Calculated properties

With r²SCAN, we obtain for Fe₅GeB₂ (I4/mcm, tetragonal) a largest site-resolved magnetic moment of 2.63 Bohr magnetons, a magnetization of 1.65 T, an absolute DOS spin polarization at E_F of 44 % and an energy gain of the FM state over the most stable alternative spin configuration of 23 meV per magnetic atom.

With r²SCAN, we obtain for CoFe₂Mn (I4/mmm, tetragonal) a largest site-resolved magnetic moment of 3.55 Bohr magnetons, a magnetization of 0.69 T, an absolute DOS spin polarization at E_F of 34 % and an energy gain of the FM state over the most stable alternative spin configuration of -36 meV per magnetic atom.